Computed values

crystal & space group & case & theory & HSE06 chlorine donor ionization energy [eV] & HSE06 defect acceptor level above the VBM [eV] & deepest defect level from the nearest band edge (HSE06) [eV] \\
\hline
ordered Mg$_{0.5}$Cd$_{0.5}$S & I$\bar{4}$2d & Cl-on-S substitution & the study of a defect in HSE06 (with r2SCAN's lattice and size correction) & 0.34 & 2.91 & 0.34 \\
BeCd$_2$MgS$_4$ & I$\bar{4}$ & Cl-on-S substitution & the study of a defect in HSE06 (with r2SCAN's lattice and size correction) & 0.19 & 3.13 & 0.19 \\